Simulation summary

Task: estimate the GGA-PBEsol result for orthorhombic PtRuCuAl3 in No. 25.
Answer: volume 16.0 Å³/atom

Q: What does GGA-PBEsol give for Hg3ZnS3Se in Pm?
A: The shear modulus (Hill average) is 17.89 GPa, the Young's modulus (Hill average) is 48.85 GPa, the highest zone-centre vibration of the computed cell is 300.1 cm⁻¹, the Poisson's ratio (Hill average) is 0.365, the longitudinal speed of sound in a polycrystal is 3.431 km/s and the transverse speed of sound in a polycrystal is 1.582 km/s.

Task: estimate the N12 result for MgY2Cd in P4mm.
Answer: volume 26.3 Å³/atom

Q: What does SCAN+rVV10 give for monoclinic SbS2 in No. 12?
A: The theoretical smallest direct gap is 0.938 eV.